DFT results

orthorhombic Sr2Ba2IrRhO8 (Amm2)
functional: GGA-PBEsol
remark: doubtful: the cell and its end members may not have kept one structure
mixing enthalpy with respect to I4mm SrBaRhO4 and I4mm SrBaIrO4: -6.528 meV atom⁻¹